Within r2SCAN meta-GGA, Ca2 O5 W1 (C2) is found to have an averaged Ca self-IFC of 146 N/m, an averaged W self-IFC of 764 N/m and an averaged O self-IFC of 230 N/m.
Mn1 Te3 Th1 (Cmcm) was studied in r2SCAN+rVV10, where its averaged Mn self-IFC equals 55 N/m, its averaged Th self-IFC equals 125 N/m and its averaged Te self-IFC equals 89 N/m.
Within r2SCAN meta-GGA, Au2 Hf1 (I4/mmm) is found to have an averaged Hf self-IFC of 144 N/m and an averaged Au self-IFC of 117 N/m.
Within r2SCAN meta-GGA, tetragonal KN3 is found to have an averaged K self-IFC of 36 N/m and an averaged N self-IFC of 680 N/m.
Within r2SCAN+U, Ag1 Mn1 O7 V2 (C2) is found to have an averaged Ag self-IFC of 75 N/m, an averaged Mn self-IFC of 253 N/m, an averaged V self-IFC of 714 N/m and an averaged O self-IFC of 227 N/m.
Hg1 Se2 Zn1 (P-4m2) was studied in r2SCAN+rVV10, where its averaged Hg self-IFC equals 74 N/m, its averaged Zn self-IFC equals 92 N/m and its averaged Se self-IFC equals 126 N/m.
Within r2SCAN meta-GGA, Al1 B2 In1 O6 (R-3) is found to have an averaged In self-IFC of 254 N/m, an averaged Al self-IFC of 295 N/m, an averaged B self-IFC of 638 N/m and an averaged O self-IFC of 366 N/m.
Within r2SCAN meta-GGA, Cu1 In1 S2 (Pna2_1) is found to have an averaged Cu self-IFC of 57 N/m, an averaged In self-IFC of 152 N/m and an averaged S self-IFC of 141 N/m.